Calculated properties

Within TPSS, A15 Nb3Pt is found to have a mean density of states in a window of roughly ±0.2 eV centred on EF of 1.316 states/eV per atom.